Simulation summary

Experiment gives S (R-3) a density of 2.14 g/cm³ (epsilon rhombohedral (S6 rings)). Experiment gives S (Fddd) a cohesive energy of 277 kJ/mol, or 2.871 eV per atom (enthalpy of atomisation). When S in R-3, rhombohedral is calculated with r2SCAN+rVV10, the D_calc is 2.31 g cm⁻³, the energy above the lowest-energy combination of other phases is 39 meV per atom and the cohesive energy of the solid is 3.01 eV atom⁻¹.